Simulation summary

* Ba4SiP4 (P-421c): LAK magnetic moment 0.00 μ_B/atom
* Fe₃Cu₅ (P4/mmm): r2SCAN (remark: the magnetic order is undecided) magnetic moment 1.07 μ_B/atom